Simulation summary

We ran GGA-PBEsol on B2 LuCd and found that its density of electronic states g(E) within roughly 0.2 eV on either side of the Fermi level is 0.800 states/eV per atom and its avg. Fermi velocity vF is 4.615 10⁵ m/s.
When Pt₆TeSe₅ (R32, rhombohedral) is calculated with GGA-PBE, the density of electronic states g(E) within roughly 0.4 eV on either side of the Fermi level is 0.531 states/eV per atom.